Simulation summary

Q: What does r2SCAN give for an O atom (bonded to 2 In and 1 Ga; 3.82 Å from the defect) at an O vacancy holding two H (charge +2; as one H on metal and a hydroxyl; the missing O was bonded to 3 In and 1 Ga; nearest metals Ga at 1.9 Å, In at 2.3 Å, In at 2.4 Å, In at 2.6 Å and In at 3.5 Å) in amorphous InGaZnO4 of low density (5.53 g/cm³) (remark: such values missed their lab check; a learned potential made the glass; includes a lasting rearrangement of the glass)?
A: The quadrupole coupling C_Q of ¹⁷O is 6.09 MHz and the field-gradient asymmetry η is 0.43.